monoclinic HfO$_2$ [P2$_1$/c, #14], N-H pair (N$_{O}$–H$_{i}$), charge -1, spin 1/2, on the O site with 3 Hf at a mean 2.08 Å, about C1 symmetry, nucleus: Hf with 7 O at 2.05 to 2.26 Å, 5.71 Å from the atom with the most spin | DD-PBE0 on HSE06 geometries (remark: hardly checked against measurements for such a metal; this charge is never the stable one; the orbital term is left out, and may be large; the isotropic part lacks core polarization) | Hf-177 isotropic HFCC 17.4 MHz | axial part (A∥ − A$_{iso}$)/2 of the ¹⁷⁷Hf hyperfine tensor -0.44 MHz